DFT results

Formula  Space group  Case  Theory  Remark  Result
Co  P63/mmc  free-standing wire, 0.85 nm across and running along [0001],, longitudinal transport at 300 K, 22 atoms per period  r²SCAN on rescaled PBEsol geometries  not checked against measurements  ballistic conductance at -0.2 eV relative to the Fermi level 7.39 G₀; ballistic conductance at -0.1 eV relative to the Fermi level 7.39 G₀; ballistic conductance at +0.1 eV relative to the Fermi level 7.93 G₀; ballistic conductance at +0.2 eV relative to the Fermi level 6.91 G₀
reaction CHC* → CH* + C* on Co/Si-terminated CoSi(100) precovered with 12.8 Si per nm²  -  supercell area of 1.17 nm²  optB88-vdW//rev-vdW-DF2  not checked against measurements; the surface itself rearranges; the products may have a lower form, or attract  reaction energy E_rxn, non-interacting separate adsorbates 0.53 eV
free-standing ZrO2 slab (parent phase: polar orthorhombic Pca21, orientation: (001), cation layers: 6)  -  polar along c, each face carrying 1 H2O per 27 Å² cell, with 1 H⁺ fewer on the positive face and 1 more on the negative face  HSE06 on r²SCAN+rVV10 geometries  not checked against measurements; rough, as the bare film leaves this phase  reaction energy ΔE_rxn for H2O uptake (per cell, bare-film reference, negative if downhill) -2.586 eV
Ti at the Σ9 (221)[1-10] symmetric tilt grain boundary in fcc Cu  -  substituting for Cu, 2.61 solute atoms per nm²  PBEsol + Landauer transport  the same calculation in r2SCAN missed its lab check on pure metals' clean boundaries; may not be converged  Δγ_GB (specific resistance change from the clean GB) 0.335 fΩ m²; areal resistance 0.582 fΩ m²; average probability of electron reflection 39.9 %; Landauer conductance divided by cross-sectional area 0.6858 ×10¹⁵ S/m²
Si  Fd-3m  N on Si's site at the Lomer edge dislocation, Burgers vector 1/2⟨110⟩, line along ⟨110⟩, glide plane (001), core structure: 5/7 ring, one defect per 15.4 Å of line  r²SCAN  this method missed its lab check; the crystal between the cell's cores is strongly sheared  defect–dislocation binding energy at E_F = E_V + 0.21 eV, positive for attraction 2.42 eV; defect–dislocation binding energy at E_F = E_V + 0.54 eV, positive for attraction 2.09 eV
single Hf atom adsorbed on a suspended 2H-MoSe2 monolayer  -  -  HSE  the same atoms are lower as another defect; such sites, shapes and spins missed their lab check  d(Hf–Se) to the nearest neighbour at q = +2 2.56 angstrom; h_Hf above the outer atomic plane (q = +2) 1.65 angstrom; net Bader charge of Hf in the +2 charge state 1.44 e; total spin moment, charge state +1 3 μ_B; d(Hf–Se) to the nearest neighbour at q = +1 2.63 angstrom; h_Hf above the outer atomic plane (q = +1) 1.78 angstrom
Ni(CO) adsorbed on Ni/Si-terminated NiSi(010) (axes b < a < c)  -  -  rev-vdW-DF2  -  Bader charge on the adsorbate (net) -0.31 e; ΔΦ (after minus before adsorption) at one adsorbate per 1.16 nm² 0.09 eV; ω_max of the adsorbate (harmonic) 2026 cm^-1
HF on clean tetragonal SrTiO3(001) with an outermost SrO layer  -  coverage 0.83 per nm², reacted: split into F (on Sr) and H (on O), 1 F-H bond opened  r²SCAN+rVV10  the real surface's reconstruction is left out  non-local van der Waals contribution to the adsorption energy -0.06 eV
single Ar atom on free-standing nanoporous graphene (one hexagon of six C atoms removed, 6 pore-edge atoms substituted by O)  -  -  HSE06-D3(BJ) on r²SCAN+rVV10 geometries  r2SCAN+rVV10 missed its lab check on the few such cases measured  physisorption binding energy E_b (negative for a bound state) -0.109 eV
the aqueous equilibrium [Ga(H2O)6]³⁺ + CN⁻ ⇌ [Ga(CN)(H2O)5]²⁺ + H2O  -  ligand, in any protonation state: cyanide  r²SCAN-D4/SMD//B3LYP-D4 with 12 explicit outer waters  the same calculation in ωB97M-V/SMD missed its lab check; the method's mean absolute error on like measurements is 1.9 log units  lg K for complex formation at 25 °C 7.0
the reaction MoOCl4* → MoOCl3* + Cl* on Si-terminated tetragonal MoSi2(112)  -  -  harmonic transition-state theory on r²SCAN+rVV10//rev-vdW-DF2  the same calculation in rev-vdW-DF2 missed its lab check on barriers; the surface itself rearranges; the barrier may be too low, as DFT didn't follow the whole path; it probably has a faster way to split  log10 of the forward rate constant in s⁻¹ at 200 °C 11.0; log10 of the forward rate constant in s⁻¹ at 300 °C 11.3; log10 of the forward rate constant in s⁻¹ at 400 °C 11.5; log10 k_b (s⁻¹ per site, unit coverages) at 300 °C -1.7; common logarithm of the reaction probability per molecule striking the surface from the gas at 300 °C 0.0
monolayer α-In2Se3 (tetrahedral side up) sliding over monolayer α-In2Se3 (tetrahedral side down) from the AbBcA BaCcB to the AbBcA CbAaC configuration  -  with -1% biaxial strain applied, stacking notation starts at the bottom, capitals mark anions  r²SCAN+rVV10  not checked against measurements; a layer's own planes slip at some shifts, so it may keep its form only by symmetry  E_DW (shear wall, FK model) 0.685 eV/nm; formation energy of a tensile domain wall within the FK model 1.272 eV/nm; domain wall (DW) width (tensile type, Frenkel-Kontorova estimate) 6.70 nm